DFT results

RuMn₄Ta₅ [P4/mmm]
functional: DFT (r2SCAN)
formation energy: -0.19 eV atom⁻¹

Mn₂TiB₂ [I4/mmm]
functional: DFT (r2SCAN)
formation energy: -0.46 eV atom⁻¹

CuNi₂Ca [R3m]
functional: DFT (r2SCAN)
formation energy: -0.06 eV atom⁻¹

tricalcium tellurate (Ca₃TeO₆) [R3̄]
functional: DFT (r2SCAN)
formation energy: -2.62 eV atom⁻¹

SnRhPtO₆ [P4₂nm]
functional: DFT (r2SCAN)
formation energy: -1.10 eV atom⁻¹

AlNi₄Ce [Cmmm]
functional: DFT (r2SCAN)
formation energy: -0.46 eV atom⁻¹

AmCsCl₃ [P4/mbm]
functional: r²SCAN+rVV10
formation energy: -2.47 eV atom⁻¹

YSb₂ [Cmce]
functional: r²SCAN+rVV10
formation energy: -0.89 eV atom⁻¹

CaSn2S5 [P-1]
functional: r²SCAN+rVV10
formation energy: -0.92 eV atom⁻¹

Ni₅Ba [P6/mmm]
functional: DFT (r2SCAN)
formation energy: 0.12 eV atom⁻¹

C10H12N2O3 [P21]
functional: r²SCAN+rVV10
formation energy: -0.34 eV atom⁻¹

NaCaCeCl6 [P-31c]
functional: r²SCAN+U
formation energy: -2.54 eV atom⁻¹

NiSc2GeO6 [R3]
functional: r²SCAN+U
formation energy: -2.76 eV atom⁻¹

KCo₄P₃O₁₂ [Pnnm]
functional: r²SCAN+U
formation energy: -2.12 eV atom⁻¹

SnLa₂CaC [P4/mmm]
functional: DFT (r2SCAN)
formation energy: -0.59 eV atom⁻¹

MnLi₂Cl₅ [Cm]
functional: r²SCAN+U
formation energy: -1.62 eV atom⁻¹

Bi₂PtZr₆ [P6̄2m]
functional: DFT (r2SCAN)
formation energy: -0.61 eV atom⁻¹

Ir₃RhGe₄ [Pm]
functional: DFT (r2SCAN)
formation energy: -0.40 eV atom⁻¹

Nb₄Sr₂Li₂O₁₃ [I4/mmm]
functional: DFT (r2SCAN)
formation energy: -2.99 eV atom⁻¹

Ga₃Mn₂Nb₃ [Immm]
functional: DFT (r2SCAN)
formation energy: -0.23 eV atom⁻¹

InIrY₂C [P4/mmm]
functional: DFT (r2SCAN)
formation energy: -0.62 eV atom⁻¹

SrBi2Se4 [R-3m]
functional: r²SCAN+rVV10
formation energy: -0.96 eV atom⁻¹

HfPdAuGa [F-43m]
functional: DFT (r2SCAN)
formation energy: -0.57 eV atom⁻¹

Co₂La₃O₉ [Cc]
functional: r²SCAN+U
formation energy: -2.42 eV atom⁻¹